formula	space group	functional	surface energy σ [J m⁻²]
(230)-oriented AlGaN$_4$SiZn surface	Pc	DFT-r2SCAN	2.1
(101)-oriented KMnS$_2$ surface	I-42d	DFT-r2SCAN	0.4